Simulation summary

According to HSE, Ba6Si2O (space group P21/c) has a computed band gap of 0.3 eV.

At the HSE level, BiCaO3 (space group #146) shows a computed band gap of 2.8 eV.

According to G0W0 with spin-orbit coupling, La4N2Se3 (space group C2/c) has a computed band gap of 2.5 eV.

At the HSE level, InAsSe3 (space group #160) shows a computed band gap of 1.0 eV.

At the r²SCAN level, Pt2Ge3 (space group #62) shows a computed band gap of 0.0 eV.

According to DD-r2SCANH with spin-orbit coupling, andalusite-type Al2GeO5 has a computed band gap of 7.8 eV.

At the HSE level, Bi2Te3O9 (space group #14) shows a computed band gap of 4.3 eV.

At the DD-RSH-CAM with spin-orbit coupling level, GaNaTe2 (space group #140) shows a computed band gap of 1.0 eV.